{"formula": "Sn5Si10C", "sg": "P3m1", "xc": "MACE-MPA-0 (machine-learned potential)", "shear modulus (Hill average) [GPa]": 27.62, "Young's modulus (Hill average) [GPa]": 72.39, "elastic constant C11 [GPa]": 92.63, "elastic constant C12 [GPa]": 41.29, "elastic constant C13 [GPa]": 45.43, "elastic constant C33 [GPa]": 131.9}
{"formula": "Mg6S2SeTe3", "sg": "P3m1", "xc": "SevenNet-l3i5 (machine-learned potential)", "volume [Å³/atom]": 29.1}
{"formula": "PbSi4C7", "sg": "Amm2", "xc": "DFT-LDA", "remark": "doubtful", "density of states within about 0.4 eV of the Fermi level [states/eV per atom]": 0.305}
{"formula": "Hf3WN6", "sg": "Cmc21", "xc": "PET-OMAD-S (machine-learned potential)", "formation energy [eV/atom]": -1.37}
{"formula": "Ag5ZrMg4", "sg": "P4/mmm", "xc": "DFT (r2SCAN)", "lattice constant a [Å]": 3.173, "lattice constant c [Å]": 18.17, "density [g/cm³]": 6.605, "mean distance to the nearest neighbour [Å]": 2.869}
{"formula": "Pd2GeSi", "sg": "Pmma", "xc": "DFT-LDA", "density of states within about 0.2 eV of the Fermi level [states/eV per atom]": 0.243}
{"formula": "ZnHg3Mg2S6", "sg": "P3m1", "case": "using the Cd2Hg3ZnS6 cell parameters", "xc": "DFT (PBEsol)", "mean distance to the nearest neighbour [Å]": 2.479, "mean distance from the Mg site to its 4 nearest neighbours [Å]": 2.481}
{"formula": "MgTiO3", "sg": "R-3", "case": "R-3 order with 62% unlike pairs", "xc": "rigid-ion Morse (force field)", "volume [Å³/atom]": 10.7}